Calculated properties

Crystal & Symmetry & Case & Theory & Remark & Result & measured \\
\hline
rock-salt HfN & Fm-3m & (001) surface, 4.5 Å film & PBEsol & - & workfunction 2.83 eV & HfN (Fm-3m): work function = 3.7 eV \\
chalcopyrite CuBS2 & - & neutral boron-on-copper antisite, 32-atom supercell & LDA & doubtful & total spin magnetic moment of the cell 0.338 μ_B; largest atomic spin magnetic moment 0.024 μ_B & - \\
w-BN & P63mc & neutral Li interstitial, under +1.5% of biaxial strain in the (0001) plane, 48-atom cell, B-rich & MACE-MPA-0 (machine-learned potential) & - & E$_{form}$ 4.57 eV & - \\
BiSb$_3$SeTe$_5$ & Cm, no. 8 & Te$_{i}^{0}$ defect, 30 atoms per supercell, pure elements as reference & PET-OMAD-S+D3(BJ) (machine-learned potential) & - & E$_{form}$ 2.14 eV & - \\
In$_5$P$_2$AsSb$_2$ & Cm, no. 8 & Vac$_{In}^{0}$ defect (next to 1 P and 3 Sb), 30 atoms per supercell, pure elements as reference & LDA & doubtful: it includes the strain energy of another functional's geometry & E$_{form}$ 2.33 eV & - \\
intermetallic AlNb$_2$ & P6$_3$/mmc, no. 194 & Vac$_{Al}^{0}$ defect, 36-atom supercell, Nb-rich conditions & PBEsol & - & E$_{form}$ 1.16 eV & - \\
Al$_4$NAs$_2$P & Pmm2, no. 25 & - & r2SCAN & - & unit-cell parameter a 3.767 Å; b 3.763 Å; c 10.36 Å; calculated density 3.425 g/cm^3; ⟨d$_{NN}$⟩ 2.251 Å; mean P–neighbor distance (4 nearest neighbors) 2.340 Å & - \\
Si2CGe & P3m1 & - & PBE & - & unit-cell parameter a 3.458 Å; c 5.957 Å & - \\
ferroelectric LiNbO3 & R3c & neutral F interstitial, 40-atom cell, from the pure elements & SevenNet-0 (machine-learned potential) & - & E$_{form}$ 0.24 eV & - \\
Al$_2$B$_3$P$_5$ & Cm, no. 8 & (010) slab, 3.4 Å thin film & HSE06@PBE & - & ionisation energy 6.11 eV & - \\
titanium cobalt nickel silicide (Ti$_2$CoNiSi$_2$) & P2$_1$/m, no. 11 & - & revPBE & doubtful: it includes the strain energy of another functional's geometry & formation enthalpy -0.79 eV/atom & - \\
Ge4SSeTe2 & Pm & neutral Ge vacancy (next to 1 Se and 2 Te), 32-atom cell & rVV10 & - & average nearest-neighbor outward relaxation at the defect site 0.490 Å; displacement d$_{max}$ of the most displaced host atom 1.197 Å & - \\